Calculated properties

Crystal & Space group & Method & Remark & Conduction-band effective mass [m_e] \\
\hline
Bi$_{2}$Cd$_{2}$Se$_{5}$ & P$\bar{3}$m1 & rev-vdW-DF2 & doubtful: the gap is so narrow that the bands may be inverted & 0.09 \\